r²SCAN run on YbCu2Si2 (I4/mmm) finished: absorption cross section per particle volume (C_abs/V) for a small sphere immersed in water, 400 to 700 nm = 19 μm²/μm³, absorption cross section per particle volume (C_abs/V) for a small sphere immersed in water, 700 to 1350 nm = 7.9 μm²/μm³